When Ga3AlP2As2 (Fmm2, orthorhombic) is calculated with DFT-PBEsol, the Voigt–Reuss–Hill shear modulus is 46.37 GPa, the modulus of elasticity (Hill average) is 116.0 GPa, the Hill-averaged Poisson ratio is 0.251, the empirical Vickers hardness estimate is 7.001 GPa, the longitudinal sound velocity vl (polycrystalline) is 5.668 km/s and the transverse elastic wave velocity in the polycrystal is 3.268 km/s.

When Ca3PdAl3Ge2 (P-62m, hexagonal) is calculated with DFT-PBEsol, the Voigt–Reuss–Hill shear modulus is 49.77 GPa, the modulus of elasticity (Hill average) is 121.2 GPa, the elastic stiffness constant C11 is 121.3 GPa, the elastic stiffness constant C12 is 35.77 GPa, the elastic stiffness constant C13 is 50.04 GPa and the elastic stiffness constant C33 is 130.9 GPa.

We ran PET-OMat-S (machine-learned potential) on Sc2Hf3Zr3N8 (Fmmm, orthorhombic) and found that its Voigt–Reuss–Hill shear modulus is 153.6 GPa, its modulus of elasticity (Hill average) is 378.5 GPa, its highest zone-center phonon frequency of the computed cell is 533.9 1/cm, its mixing energy relative to ScZr3N4 and ScHf3N4 in the Pm-3m structure is -1.943 meV/atom, its Hill-averaged Poisson ratio is 0.232 and its longitudinal sound velocity vl (polycrystalline) is 7.031 km/s.

We ran SevenNet-0 (machine-learned potential) on Ta3In (Pm-3n, cubic) and found that its Voigt–Reuss–Hill shear modulus is 40.04 GPa, its modulus of elasticity (Hill average) is 112.0 GPa, its elastic stiffness constant C11 is 232.1 GPa, its elastic stiffness constant C12 is 161.9 GPa, its elastic stiffness constant C44 is 43.75 GPa and its highest zone-center phonon frequency of the computed cell is 157.1 1/cm.

We ran DFT-PBEsol on K2HfZrO6 (Cm, monoclinic) and found that its Voigt–Reuss–Hill shear modulus is 45.05 GPa, its modulus of elasticity (Hill average) is 118.6 GPa, its highest zone-center phonon frequency of the computed cell is 961.4 1/cm, its mixing energy relative to KHfO3 and KZrO3 in the C2/m structure is -0.054 meV/atom, its Hill-averaged Poisson ratio is 0.316 and its longitudinal sound velocity vl (polycrystalline) is 5.673 km/s.

We ran MACE-MPA-0+D3(BJ) (machine-learned potential) on ScSb5Se3Te6 (Cm) and found that its Voigt–Reuss–Hill shear modulus is 17.74 GPa, its modulus of elasticity (Hill average) is 44.70 GPa and its Hill-averaged Poisson ratio is 0.260.

We ran EAM (force field) on Al2MoW4 (R-3m) and found that its Voigt–Reuss–Hill shear modulus is 86.64 GPa, its modulus of elasticity (Hill average) is 227.7 GPa, its elastic stiffness constant C11 is 329.5 GPa, its elastic stiffness constant C12 is 145.3 GPa, its elastic stiffness constant C13 is 137.0 GPa and its elastic stiffness constant C33 is 336.7 GPa.

We ran MACE-MPA-0 (machine-learned potential) on TiTa6Nb2 (P-3m1, trigonal) and found that its Voigt–Reuss–Hill shear modulus is 24.89 GPa, its modulus of elasticity (Hill average) is 71.22 GPa, its elastic stiffness constant C11 is 203.0 GPa, its elastic stiffness constant C12 is 156.2 GPa, its elastic stiffness constant C13 is 156.7 GPa and its elastic stiffness constant C33 is 200.5 GPa.

When CrFeCo4 (P-1) is calculated with MEAM (force field), the Voigt–Reuss–Hill shear modulus is 68.58 GPa, the modulus of elasticity (Hill average) is 185.2 GPa, the highest zone-center phonon frequency of the computed cell is 301.1 1/cm, the mixing energy relative to CrCo2 and FeCo2 in the Cmcm structure is 3.359 meV/atom, the Hill-averaged Poisson ratio is 0.350 and the longitudinal sound velocity vl (polycrystalline) is 5.933 km/s.

We ran PET-OMat-S (machine-learned potential) on Ti6GaC (R-3, rhombohedral) and found that its Voigt–Reuss–Hill shear modulus is 48.47 GPa, its modulus of elasticity (Hill average) is 128.0 GPa, its elastic stiffness constant C11 is 181.6 GPa, its elastic stiffness constant C12 is 74.91 GPa, its elastic stiffness constant C13 is 89.04 GPa and its elastic stiffness constant C33 is 201.4 GPa.

We ran MACE-MPA-0 (machine-learned potential) on CoPtCu2 (P4mm) and found that its Voigt–Reuss–Hill shear modulus is 72.28 GPa, its modulus of elasticity (Hill average) is 189.1 GPa, its elastic stiffness constant C11 is 282.4 GPa, its elastic stiffness constant C12 is 78.49 GPa, its elastic stiffness constant C13 is 138.8 GPa and its elastic stiffness constant C33 is 203.1 GPa.

When K2Mg2AsBi (P4mm, tetragonal) is calculated with DFT-HSE06, the Voigt–Reuss–Hill shear modulus is 16.71 GPa, the modulus of elasticity (Hill average) is 40.87 GPa, the elastic stiffness constant C11 is 59.78 GPa, the elastic stiffness constant C12 is 7.71 GPa, the elastic stiffness constant C13 is 13.33 GPa and the elastic stiffness constant C33 is 36.39 GPa.